{"formula": "BaLaNiNbO6", "sg": "P1", "xc": "r²SCAN+U shifted to the HSE06 gap", "refractive index for 589 nm light polarised at an angle of 25° to the b-axis": 2.21, "refractive index at 589 nm in a direction 8° from the a axis": 2.22, "principal refractive index at 589 nm (axis inclined 29° to c)": 2.24}
{"formula": "Co3Sb4O6F6", "sg": "R3", "xc": "r²SCAN+U shifted to the HSE06 gap", "ordinary index no at 589 nm (E ⊥ c)": 1.94, "nc(589 nm)": 1.95}
{"formula": "KNaTl2Br8", "sg": "I-4", "xc": "r²SCAN+rVV10 shifted to the HSE06 gap", "ordinary index no at 589 nm (E ⊥ c)": 2.18, "nc(589 nm)": 2.08}
{"formula": "Sc2OI3", "sg": "C2/m", "xc": "r²SCAN+rVV10 shifted to the HSE06 gap", "refractive index at 589 nm in a direction 10° from the a axis": 1.73, "refractive index along the b axis at 589 nm": 2.98, "principal refractive index at 589 nm (axis inclined 31° to c)": 3.39}
{"formula": "K2MgCdSb2", "sg": "P-4m2", "xc": "r²SCAN+rVV10 shifted to the HSE06 gap", "ordinary index no at 589 nm (E ⊥ c)": 3.56, "nc(589 nm)": 3.26}
{"formula": "ZnScGaO4", "sg": "Imma", "xc": "r²SCAN shifted to the HSE06 gap", "index of refraction along a at a wavelength of 589 nm": 1.96, "refractive index along the b axis at 589 nm": 1.99, "nc(589 nm)": 1.96}
{"formula": "AuSH", "sg": "Aem2", "xc": "r²SCAN+rVV10 shifted to the HSE06 gap", "index of refraction along a at a wavelength of 589 nm": 2.45, "refractive index along the b axis at 589 nm": 2.61, "nc(589 nm)": 2.99}
{"formula": "low-temperature clinopyroxene LiVSi2O6", "xc": "r²SCAN+U shifted to the HSE06 gap", "principal refractive index at 589 nm (axis inclined 35° to c)": 1.71, "refractive index along the b axis at 589 nm": 1.77, "refractive index at 589 nm in a direction 49° from the a axis": 1.78}
{"formula": "KHSO5·H2O", "sg": "C2/c", "xc": "r²SCAN+rVV10 shifted to the HSE06 gap", "nc(589 nm)": 1.49, "index of refraction along a at a wavelength of 589 nm": 1.54, "refractive index along the b axis at 589 nm": 1.56}
{"formula": "TiSb(PO4)3", "sg": "R3c", "xc": "r²SCAN shifted to the HSE06 gap", "ordinary index no at 589 nm (E ⊥ c)": 1.75, "nc(589 nm)": 1.73}
{"formula": "AmI2·2H2O", "sg": "C2/c", "xc": "r²SCAN shifted to the HSE06 gap", "index of refraction at 589 nm for light polarized perpendicular to the ab-plane": 1.93, "refractive index along the b axis at 589 nm": 2.05, "index of refraction along a at a wavelength of 589 nm": 2.10}
{"formula": "La2SiCl2", "sg": "P-3m1", "xc": "r²SCAN+rVV10 shifted to the HSE06 gap", "ordinary index no at 589 nm (E ⊥ c)": 2.08, "nc(589 nm)": 3.51}
{"formula": "C2H3CuN4", "sg": "P21/c", "xc": "r²SCAN+rVV10 shifted to the HSE06 gap", "refractive index at 589 nm nearly normal to the bc plane": 1.71, "principal refractive index at 589 nm (axis inclined 8° to c)": 2.00, "refractive index along the b axis at 589 nm": 2.01}
{"formula": "CsLiBr2", "sg": "P4/nmm", "xc": "r²SCAN+rVV10 shifted to the HSE06 gap", "ordinary index no at 589 nm (E ⊥ c)": 1.74, "nc(589 nm)": 1.73}
{"formula": "Na2Nb2O5Cl2", "sg": "I4/mmm", "xc": "r²SCAN shifted to the HSE06 gap", "ordinary index no at 589 nm (E ⊥ c)": 2.18, "nc(589 nm)": 2.02}
{"formula": "NaCa2SbBr8", "sg": "P2/m", "xc": "r²SCAN+rVV10 shifted to the HSE06 gap", "refractive index at 589 nm in a direction 26° from the a axis": 2.11, "refractive index along the b axis at 589 nm": 2.13, "principal refractive index at 589 nm (axis inclined 26° to c)": 2.13}
{"formula": "C5H6N4O", "sg": "P21", "xc": "r²SCAN+rVV10 shifted to the HSE06 gap", "index of refraction along a at a wavelength of 589 nm": 1.70, "index of refraction at 589 nm for light polarized perpendicular to the ab-plane": 2.07, "refractive index along the b axis at 589 nm": 2.18}
{"formula": "C7H4S3", "sg": "C2/c", "xc": "r²SCAN+rVV10 shifted to the HSE06 gap", "refractive index along the b axis at 589 nm": 2.40, "principal refractive index at 589 nm (axis nearly normal to the ab plane)": 2.41, "refractive index at 589 nm in a direction 9° from the a axis": 2.66}
{"formula": "juangodoyite Na2Cu(CO3)2", "sg": "P21/c", "xc": "r²SCAN shifted to the HSE06 gap", "index of refraction at 589 nm for light polarized perpendicular to the ab-plane": 1.55, "index of refraction along a at a wavelength of 589 nm": 1.62, "refractive index along the b axis at 589 nm": 1.72}
{"formula": "CrH16C8O2Br2", "sg": "P-1", "xc": "r²SCAN+rVV10 shifted to the HSE06 gap", "principal refractive index at 589 nm (axis inclined 38° to c)": 1.65, "refractive index at 589 nm in a direction 45° from the a axis": 1.70, "n (λ = 589 nm, E along another direction 45° from a)": 1.72}
{"formula": "Ba3Sc2Sb4", "sg": "C2/m", "xc": "r²SCAN+rVV10 shifted to the HSE06 gap", "principal refractive index at 589 nm (axis nearly normal to the ab plane)": 2.98, "refractive index along the b axis at 589 nm": 3.21, "refractive index at 589 nm in a direction 5° from the a axis": 3.92}
{"formula": "RaPbSe2", "sg": "Pmm2", "xc": "r²SCAN shifted to the HSE06 gap + SOC", "index of refraction along a at a wavelength of 589 nm": 3.30, "refractive index along the b axis at 589 nm": 4.46, "nc(589 nm)": 3.00}
{"formula": "NaTl2PaS4", "sg": "P2/m", "xc": "r²SCAN+rVV10 shifted to the HSE06 gap", "refractive index at 589 nm in a direction 29° from the a axis": 2.61, "refractive index along the b axis at 589 nm": 2.76, "principal refractive index at 589 nm (axis inclined 12° to c)": 3.02}
{"formula": "LaIrSe3", "sg": "Pnma", "xc": "r²SCAN shifted to the HSE06 gap", "index of refraction along a at a wavelength of 589 nm": 3.83, "refractive index along the b axis at 589 nm": 4.64, "nc(589 nm)": 3.81}
{"formula": "Sr2LaAgTe4", "sg": "P2/m", "xc": "r²SCAN+rVV10 shifted to the HSE06 gap", "principal refractive index at 589 nm (axis nearly normal to the ab plane)": 2.98, "refractive index along the b axis at 589 nm": 3.03, "refractive index at 589 nm in a direction 8° from the a axis": 3.09}
{"formula": "BaCaPI", "sg": "R3m", "xc": "r²SCAN+rVV10 shifted to the HSE06 gap", "ordinary index no at 589 nm (E ⊥ c)": 2.68, "nc(589 nm)": 2.63}
{"formula": "KGeClF2", "sg": "P21/m", "xc": "r²SCAN shifted to the HSE06 gap", "index of refraction at 589 nm for light polarized perpendicular to the ab-plane": 1.58, "refractive index along the b axis at 589 nm": 1.66, "index of refraction along a at a wavelength of 589 nm": 1.88}
{"formula": "Rb3AgMg2Cl8", "sg": "P-3m1", "xc": "r²SCAN+rVV10 shifted to the HSE06 gap", "ordinary index no at 589 nm (E ⊥ c)": 1.63, "nc(589 nm)": 1.65}
{"formula": "C12H32Br2CuO10", "sg": "P-1", "xc": "r²SCAN+rVV10 shifted to the HSE06 gap", "refractive index at 589 nm nearly normal to the bc plane": 1.57, "principal refractive index at 589 nm (axis inclined 4° to c)": 1.58, "refractive index for 589 nm light polarised at an angle of 20° to the b-axis": 1.69}
{"formula": "C9H12INO3", "sg": "P21", "xc": "r²SCAN+rVV10 shifted to the HSE06 gap", "principal refractive index at 589 nm (axis inclined 33° to c)": 1.76, "refractive index along the b axis at 589 nm": 1.81, "refractive index at 589 nm in a direction 39° from the a axis": 1.82}
{"formula": "SrAg2F8", "sg": "I-4", "xc": "r²SCAN shifted to the HSE06 gap", "ordinary index no at 589 nm (E ⊥ c)": 1.90, "nc(589 nm)": 1.61}
{"formula": "niobium oxytrichloride", "sg": "P-421m", "xc": "r²SCAN+rVV10 shifted to the HSE06 gap", "ordinary index no at 589 nm (E ⊥ c)": 2.19, "nc(589 nm)": 2.11}